Computed values

ωB97M-V//ωB97X-D3(BJ) run on gaseous GaFBr2, name: dibromofluorogallium (remark: not checked against measurements) finished: AIE = 10.85 eV, vertical electron affinity = 0.65 eV, AEA = 1.97 eV, anion VDE = 3.22 eV
r2SCAN+rVV10 run on antipolar orthorhombic (Pbca) Hf0.5Zr0.5O2 with Al on 12.5% of the cation sites and F on 6.25% of the anion sites, stress-free, one quasi-random Hf14Zr14Al4O60F4 cell finished: average effective coordination number of O = 3.3, mean O bond length = 2.097 Å, average effective coordination number of F = 2.1, mean F bond length = 2.131 Å
B2GP-PLYP-D3(BJ)//ωB97X-D3(BJ) run on gas-phase dissociative ionization e⁻ + HfF(NMe2)2 → HfF(NMe2)⁺ + NMe2 + 2 e⁻ (remark: not checked against measurements) finished: thermodynamic threshold energy at 0 K = 10.32 eV
LAK with a full core hole on r2SCAN geometries run on am-InGaZnO4, O atom (neighbours Ga at 1.84 Å (which has 4 O), Ga at 1.89 Å (5 O), In at 2.14 Å (6 O)), non-defective cell, melt-quench realization 7, spectrum broadened by 1 eV, photon energies calibrated using the experimental ZnO peak (remark: such values missed their lab check; a learned potential made the glass) finished: oxygen K-edge XAS onset (0.25 Mb cross-section threshold) = 532.66 eV, E_centroid (O K-edge XAS, 528–548 eV) = 538.58 eV, position of the 1st of 3 absorption peaks at the O K edge = 535.5 eV, energy position of oxygen K-edge XANES peak 2 of 3 = 538.2 eV, O K-edge absorption peak energy (3rd of 3 peaks) = 541.7 eV